Br6CdCs2Mg (Fm-3m) | r²SCAN+rVV10 | shear modulus 17 GPa | Young's modulus 44 GPa
F2N3Ti3 (I4/mmm) | DFT (r2SCAN) | shear modulus 126 GPa | Young's modulus 317 GPa
Zr2TiO3 (P-62m) | r²SCAN+U | shear modulus 127 GPa | Young's modulus 319 GPa
EuO (Fm-3m) | DFT (r2SCAN) | shear modulus 66 GPa | Young's modulus 163 GPa